Computed values

Q: What does DFT (r2SCAN) give for Ta substituting for Mo (site 1 of 2) in TiMo2VS8 (P3m1) (1 in 6) (remark: doubtful: it includes the strain energy of another functional's geometry)?
A: The energy of substitution is -0.63 eV.

Q: What does WC give for Se substituting for Bi (site 2 of 2) in BaBiO3 (R3) (1 in 8) (remark: doubtful: it includes the strain energy of another functional's geometry)?
A: The energy of substitution is 2.71 eV.

Task: estimate the DFT (r2SCAN) result for a Si-for-Ga substitution (Si(Ga)) (site 1 of 3) in Sr2Ir3PtGa4 (No. 115) (substituted fraction x = 1/16).
Answer: energy of substitution -0.44 eV

Task: estimate the DFT (r2SCAN) result for In substituting for Ge in Sc2GeSe4 (I41/amd) (1 in 4).
Answer: energy of substitution -0.93 eV

Task: estimate the r²SCAN+rVV10 result for an Ir-for-Co substitution (Ir(Co)) in Hf3Co2Cu3 (No. 157) (substituted fraction x = 1/6).
Answer: energy of substitution -0.93 eV

Q: What does TM give for Ta substituting for W (site 1 of 2) in SnW2MoS8 (Pmm2) (1 in 4) (remark: doubtful: it includes the strain energy of another functional's geometry)?
A: The energy of substitution is -1.08 eV.

Q: What does hybrid DFT (HSE06) give for In substituting for Cd (site 2 of 4) in Cd4Zn2S3Te3 (P3m1) (1 in 12) (remark: doubtful: it includes the strain energy of another functional's geometry)?
A: The energy of substitution is 1.14 eV.

Task: estimate the r²SCAN+SOC result for a C-for-B substitution (C(B)) in Pd2B (No. 58) (substituted fraction x = 1/8) (remark: doubtful: it includes the strain energy of another functional's geometry).
Answer: energy of substitution 1.86 eV